We ran r²SCAN on HSE06 geometries on a gallium antisite on the arsenic site neighboring a substitutional nitrogen impurity at the arsenic site (Ga_As–N_As) in zinc-blende GaAs (F-43m, no. 216) (charge 0, spin 1, about Cs symmetry, nucleus: As with 4 Ga at 2.45 to 2.47 Å, 4.02 Å from the atom with the most spin, mean of 2 alike, the lower in isotropic coupling's size of 2 such) (remark: the ground state is unsure) and found that its quadrupole coupling eQVzz/h of ⁷⁵As is 8.60 MHz and its net spin on the atom (in its Voronoi cell) is 0.043 electrons.